Calculated properties

According to MACE-MPA-0 (machine-learned potential), MgMn2SiO6 [R3] (remark: not the ground state) has a Voigt–Reuss–Hill shear modulus of 75.24 GPa, a Young's modulus E in the Hill approximation of 195.3 GPa, an elastic tensor component C11 of 297.8 GPa, an elastic tensor component C12 of 126.3 GPa, an elastic tensor component C13 of 87.85 GPa and an elastic tensor component C33 of 258.8 GPa.
At the r2SCAN level, ZrAu7 [Fm-3m] shows an average DOS within approximately ±0.2 eV of the Fermi level of 0.756 states/eV per atom, a Voigt–Reuss–Hill shear modulus of 20.95 GPa, a Young's modulus E in the Hill approximation of 60.05 GPa, an elastic tensor component C11 of 172.7 GPa, an elastic tensor component C12 of 137.9 GPa and an elastic tensor component C44 of 23.72 GPa.
At the HSE06+BSE level, BiVO4 [Cmcm] shows an E_B of the lowest-lying direct exciton of 0.530 eV, an energy of the first bright exciton of 2.805 eV, a reflectance (589 nm) of 17.92 % and a n at 589 nm of 2.468. Experiment gives BiVO4 (phase not stated) a refractive index of 2.45 (at 670 nm, mean index).
According to rVV10, C10H6O6 [C2/c] (at a pressure of 1 GPa) has a calculated direct band gap of 2.208 eV.
According to vdW-DF-cx, HfPtO4 [C2/m] (remark: doubtful: it includes the strain energy of another functional's geometry) has a formation energy of -2.0 eV/atom.
According to LAK, BaTa4C6 [P4/mmm] (in the unit cell of BaTa4O6) has an average DOS within approximately ±0.4 eV of the Fermi level of 0.487 states/eV per atom.
At the r2SCAN level, Cs4RbAuO2Se [P4/mmm] shows a formation energy of -1.2 eV/atom.
According to rev-vdW-DF2, H2Cd2O3 [P-3m1] has a calculated bandgap energy of 0.7 eV.
At the HSE06 level, ordered Mg0.5Hg0.5SnTe2 [P2/m] shows a calculated bandgap energy of 0.0 eV.
According to PBEsol, PbZn3Se3Te [Pmm2] has an orientationally averaged effective hole mass (harmonic average) of 0.744 m_e.
At the PET-OMat-S (machine-learned potential) level, Al4SnC2Se [P-6m2] shows a volume of 14 Å3/atom.
According to PBEsol, NaLaNiCuAs2 [P-6m2] has a volume of 20 Å3/atom.